4H-SiC (P63mc), C on Si's site next to P on Si's site, in its lowest form at each charge / HSE06 (remark: not checked against measurements) / formation energy relative to the unstrained crystal at -1.5% hydrostatic volume strain, charge -1, Fermi energy at the valence band edge -157 meV / formation energy relative to the unstrained crystal at +1.5% hydrostatic volume strain, charge -1, Fermi energy at the valence band edge 148 meV / change in defect formation energy at +2% biaxial strain in the (001) plane for charge state -1, with the Fermi level at the VBM 65 meV / formation energy at -1% strain under [100] uniaxial stress relative to the unstrained crystal, charge state -1, energetically most favourable orientation, Fermi level at the valence band maximum -234 meV / formation energy at +1% strain under [100] uniaxial stress relative to the unstrained crystal, charge state -1, energetically most favourable orientation, Fermi level at the valence band maximum -75 meV